A (10-10) film of Y2Pt4InAl (about 8 Å thick, with Co for the outermost Pt) was studied in DFT (PBEsol), where its net spin moment equals 0.29 μB per atom.

MoPd₈ in I4/mmm was studied in PET-OMAD-S (machine-learned potential), where its formation enthalpy equals -0.12 eV/atom.

the orthorhombic magnesium tin nitride (100) surface (film thickness 5.9 Å) was studied in MS1, where its valence band maximum below the vacuum level equals 4.91 eV.

Within BEEF-vdW, a neutral H interstitial (Hᵢ) in MnRu₂As in P4/mmm (32-atom supercell) is found to have a N(E) within ~0.4 eV of E_F of 0.611 states/eV per atom, a spin polarisation near the Fermi level of 52.00 %, a total magnetic moment per cell of 30.63 Bohr magnetons and a maximum site-projected spin moment of 3.325 Bohr magnetons.

Within r2SCAN meta-GGA, substitutional Nb (Nb(Ag)) in 3C-silver (on 1 of 27 sublattice sites) (remark: doubtful) is found to have a N(E) within ~0.4 eV of E_F of 0.437 states/eV per atom.

The neutral Ge self-interstitial (Geᵢ) in GeSi₄C₂ in Cm (42-atom supercell) was studied in rMS-RPBEl, where its N(E) within ~0.4 eV of E_F equals 0.157 states/eV per atom.

the Cu₂I₃ (010) surface in Cc (film thickness 12.3 Å) was studied in r2SCAN+SOC, where its work function Φ equals 5.81 eV.

A slab model of the (100) surface of Ca₆GaAl (~13 Å thick ({110} of the parent tetragonal lattice), outermost Al replaced by In) was studied in DFT (PBEsol), where its mean nearest-neighbor separation equals 3.286 angstrom, its vertical height h between the lowest and highest atoms equals 10.62 angstrom and its distance from a substituent to the closest unsubstituted atom of the slab equals 3.186 angstrom.

Within DFT (PBEsol), the Pt₂Te (11-20) surface in P6₃/mmc (film thickness 7.8 Å) is found to have a N(E) within ~0.2 eV of E_F of 0.577 states/eV per atom.

Within HSE06 hybrid DFT, a 2D sheet of MnNi₂S₆ in C2/m (1L) is found to have a valence band maximum below the vacuum level of 5.99 eV.

Pt substituting for Ni (4-fold site) in Ni2VS4 in Imma (1 in 8) was studied in v2-sregTM, where its N(E) within ~0.4 eV of E_F equals 0.508 states/eV per atom, its spin polarisation near the Fermi level equals 19.80 %, its total magnetic moment per cell equals 4.436 Bohr magnetons and its maximum site-projected spin moment equals 1.225 Bohr magnetons.

YScCS in P6₃mc was studied in HSE06 hybrid DFT, where its volume equals 17.1 Å3/atom.